{"formula": "Ti-for-Si substitution in the near-interface region of SiO2 on polar-oriented 4H-SiC", "case": "1.3 Å into the 4H-SiC from interface 2, the C face, (000-1), of 4H-SiC against SiO2, at a site bonded to 4 C", "xc": "HISS", "remark": "one site in one model", "effective Hubbard correlation energy U of the defect at charge 0 [eV]": 2.82}